DFT results

orthorhombic NiFeB$_2$ (space group Pmn2$_1$), (001) plane strained biaxially by +1.2%
functional: DFT (PBE)
remark: doubtful
N(E) within ~0.2 eV of E$_F$: 0.392 states/eV per atom

rhombohedral Pd$_4$Pt (space group R$\bar{3}$m), uniaxial strain ∥ [0001]: +2%, transverse dimensions constant
functional: AM05
N(E) within ~0.2 eV of E$_F$: 2.032 states/eV per atom

A15 V3Si (space group Pm-3n), +0.5% biaxial strain in the (111) plane
functional: revTPSS
N(E) within ~0.2 eV of E$_F$: 1.504 states/eV per atom

Ta$_2$AgS$_4$, sheet
functional: revPBE
N(E) within ~0.2 eV of E$_F$: 0.333 states/eV per atom

trigonal Al$_2$YSi$_2$ (space group P$\bar{3}$m1)
functional: DFT (PBEsol)
N(E) within ~0.2 eV of E$_F$: 0.324 states/eV per atom

Ag2AuSn (space group Pmm2)
functional: DFT (PBEsol)
N(E) within ~0.2 eV of E$_F$: 0.260 states/eV per atom

Si2C3 (space group R3m), at 3 GPa
functional: DFT (PBE)
N(E) within ~0.2 eV of E$_F$: 0.072 states/eV per atom

monoclinic Sn$_3$AgAu (space group C2), uniaxial strain ∥ [100]: +4.5%, transverse dimensions constant
functional: DFT (PBEsol)
N(E) within ~0.2 eV of E$_F$: 0.389 states/eV per atom
longitudinal stress in uniaxial tension (+) or compression (−): 3.395 GPa

PdPt3Ge4 (space group Pm)
functional: DFT (PBE)
N(E) within ~0.2 eV of E$_F$: 0.261 states/eV per atom

cubic FeLaSe$_3$ (space group Pm$\bar{3}$m)
functional: revPBE
N(E) within ~0.2 eV of E$_F$: 0.957 states/eV per atom
spin polarization near the Fermi level: -70.13 %
largest atomic spin magnetic moment: 2.558 μB

tetragonal Cd$_2$CuMn (space group P4/mmm), (001) plane strained biaxially by -1.2%
functional: DFT (PBEsol)
N(E) within ~0.2 eV of E$_F$: 0.633 states/eV per atom
spin polarization near the Fermi level: -50.28 %
largest atomic spin magnetic moment: 3.796 μB

trigonal Mo$_3$ZrN$_4$ (space group P$\bar{3}$m1), at 9 GPa
functional: revTPSS
N(E) within ~0.2 eV of E$_F$: 0.369 states/eV per atom

hexagonal Co$_3$Ti$_3$GeSi$_2$ (space group P$\bar{6}$2m)
functional: DFT (PBEsol)
N(E) within ~0.2 eV of E$_F$: 0.764 states/eV per atom

NbBGe2 (space group P3m1), on the lattice of VBGe2
functional: DFT (LDA)
N(E) within ~0.2 eV of E$_F$: 0.063 states/eV per atom

monoclinic Ge$_2$SiC (space group Cm)
functional: DFT (PBEsol)
N(E) within ~0.2 eV of E$_F$: 0.223 states/eV per atom

orthorhombic PbCdTi$_2$ (space group Pmmm), (001) plane strained biaxially by -0.75%
functional: r²SCAN+rVV10
N(E) within ~0.2 eV of E$_F$: 0.705 states/eV per atom
average Fermi velocity: 3.405 10⁵ m/s
total energy per atom referenced to zero strain: 1.365 meV/atom
avg. in-plane stress (+ = tension): -1.454 GPa